First-principles data

OFR2 run on MoSeTe3Zr (P3m1, no. 156) finished: N(E) within ~0.4 eV of EF = 0.315 states/eV per atom
HSE06 hybrid DFT run on AuSbSn (P2_13, no. 198) finished: N(E) within ~0.4 eV of EF = 0.289 states/eV per atom
r2SCAN meta-GGA run on Al9Co2Sr (P6/mmm, no. 191) finished: N(E) within ~0.4 eV of EF = 0.166 states/eV per atom
HSE12 run on Ag8In3Sn (R3m, no. 160), uniaxial strain ε = +1% along [0001] finished: N(E) within ~0.4 eV of EF = 0.289 states/eV per atom, elastic strain energy = 0.388 meV per atom, longitudinal stress in uniaxial tension (+) or compression (−) = 0.734 GPa
DFT (PBEsol) run on Co5Pt6Si (Cmmm, no. 65) finished: N(E) within ~0.4 eV of EF = 1.075 states/eV per atom, spin polarization near EF = -59.48 %, largest atomic spin magnetic moment = 1.895 μB
r²SCAN+D3(BJ) run on Mo3ReS6Te2 (Cm, no. 8), at 2 GPa finished: N(E) within ~0.4 eV of EF = 0.233 states/eV per atom
r2SCAN meta-GGA run on Co6Ge5Ti (Cmmm, no. 65) finished: N(E) within ~0.4 eV of EF = 0.318 states/eV per atom, spin polarization near EF = 42.60 %, largest atomic spin magnetic moment = 1.110 μB
DFT-LDA run on Nb10PdPt (C2/m, no. 12) finished: N(E) within ~0.4 eV of EF = 0.937 states/eV per atom
r2SCAN meta-GGA run on Ge3Ni2Sc2 (Cmcm, no. 63) finished: N(E) within ~0.4 eV of EF = 0.435 states/eV per atom
r2SCAN meta-GGA run on Fe3Ni7PdPt (Pmm2, no. 25) finished: N(E) within ~0.4 eV of EF = 0.633 states/eV per atom, spin polarization near EF = -57.40 %, largest atomic spin magnetic moment = 3.344 μB
r2SCAN meta-GGA run on LaPdSn4 (Cmcm, no. 63) finished: N(E) within ~0.4 eV of EF = 0.457 states/eV per atom
OFR2 run on Bi3OSe3 (P6_3/m, no. 176) (remark: doubtful) finished: N(E) within ~0.4 eV of EF = 0.309 states/eV per atom
r2SCAN meta-GGA run on BaSe3Y2 (P-3m1, no. 164), C2/m-type ordering finished: N(E) within ~0.4 eV of EF = 0.430 states/eV per atom
DFT-LDA run on S5SeSn4Te2 (P1, no. 1), at the lattice parameters of Pt4SeS5Te2 finished: N(E) within ~0.4 eV of EF = 0.241 states/eV per atom
DFT (PBEsol) run on Au2BiSn (P3m1, no. 156) finished: N(E) within ~0.4 eV of EF = 0.397 states/eV per atom
r²SCAN+D3(BJ) run on Zr2TiMoS8 (P-3m1) finished: N(E) within ~0.4 eV of EF = 0.269 states/eV per atom
DFT (PBEsol) run on Rh6V7 (R-3m, no. 166) finished: N(E) within ~0.4 eV of EF = 1.097 states/eV per atom, spin polarization near EF = -0.34 %, largest atomic spin magnetic moment = 0.334 μB
r²SCAN+D3(BJ) run on Hf4S9TeV (P3m1, no. 156), at the lattice parameters of Hf4ZrS9Te finished: N(E) within ~0.4 eV of EF = 0.256 states/eV per atom, spin polarization near EF = 64.06 %, largest atomic spin magnetic moment = 1.452 μB
v2-sregTM run on Cu2GaTe4Zn (Ama2, no. 40) finished: N(E) within ~0.4 eV of EF = 0.336 states/eV per atom
HSE06 hybrid DFT run on CGe2Sn3 (P-4m2, no. 115), uniaxial strain ε = -0.75% along [001] finished: N(E) within ~0.4 eV of EF = 0.072 states/eV per atom
rMGGAC run on FeO6Sb2 (P-31m, no. 162), P-31m chemical order, 67% hetero-pairs finished: N(E) within ~0.4 eV of EF = 0.312 states/eV per atom, spin polarization near EF = -94.95 %, largest atomic spin magnetic moment = 3.794 μB
HSE06 hybrid DFT run on Ga2HfMg2Rh2Zr (P-4m2, no. 115), P-4m2 chemical order, 67% hetero-pairs finished: N(E) within ~0.4 eV of EF = 0.408 states/eV per atom
MS-PBEl run on PtSe8Sn2V (P3m1, no. 156) finished: N(E) within ~0.4 eV of EF = 0.327 states/eV per atom, spin polarization near EF = 60.52 %, largest atomic spin magnetic moment = 1.787 μB
optPBE-vdW run on Au3CoIn3Sn (Pmm2, no. 25), AFM, alternating (010) planes finished: N(E) within ~0.4 eV of EF = 0.560 states/eV per atom, largest atomic spin magnetic moment = 0.581 μB
HSE06 hybrid DFT run on In6P3NSb2 (P3m1) finished: N(E) within ~0.4 eV of EF = 0.074 states/eV per atom
r2SCAN meta-GGA run on dicobalt phosphide (Co2P) (Fm-3m, no. 225) finished: N(E) within ~0.4 eV of EF = 0.590 states/eV per atom, GH = 125.9 GPa, VRH-averaged elastic modulus E = 322.2 GPa, highest Gamma-point phonon wavenumber of the calculated cell = 450.4 cm⁻¹, νH = 0.280, longitudinal wave velocity of the polycrystalline aggregate = 7.443 km s⁻¹
GAM run on TaRuSi (Pnma), on the lattice of TaCoSi finished: N(E) within ~0.4 eV of EF = 0.600 states/eV per atom
DFT (PBEsol) run on C2Hf3Zr (R-3m, no. 166) finished: N(E) within ~0.4 eV of EF = 0.528 states/eV per atom
HSEsol run on V2MoIr9 (P4/mmm) finished: N(E) within ~0.4 eV of EF = 0.449 states/eV per atom
DFT (PBEsol) run on AsGa4N2P (P3m1, no. 156), P3m1 chemical order, 20% hetero-pairs finished: N(E) within ~0.4 eV of EF = 0.079 states/eV per atom, total energy with respect to the P3m1 configuration with 40% unlike-atom pairs = -18.47 meV per atom
HSE06 hybrid DFT run on Mn3PdPt2 (P3m1, no. 156), AFM, alternating (11-20) planes finished: N(E) within ~0.4 eV of EF = 0.360 states/eV per atom, largest atomic spin magnetic moment = 4.386 μB, E − EFM (FM-initialized reference) = -191.1 meV per Mn atom
DFT (PBEsol) run on KScTe4 (P4/nbm, no. 125) finished: N(E) within ~0.4 eV of EF = 0.294 states/eV per atom, GH = 18.41 GPa, VRH-averaged elastic modulus E = 46.46 GPa, stiffness matrix element C11 = 75.25 GPa, stiffness matrix element C12 = 47.23 GPa, stiffness matrix element C13 = 10.84 GPa